{"formula": "Na(C2H5O2N)(NO3)", "sg": "Cc", "xc": "DFT-r2SCAN", "highest phonon frequency [cm-1]": 3428, "highest longitudinal phonon frequency at gamma [cm-1]": 3428, "mean phonon frequency [cm-1]": 975, "Debye temperature of the mean phonon frequency [K]": 1869, "widest phonon gap [cm-1]": 1273, "zero point energy [meV/atom]": 181.2}
{"formula": "ordered Cu3Ta0.5Nb0.5S4", "sg": "P-4m2", "case": "temp. 300 K", "xc": "DFT-r2SCAN", "cubic forces at classical thermal displacements percent of harmonic": 18, "four phonon percent of heat carrying phonons scattering": 10, "tunnelling percent of conductivity": 3}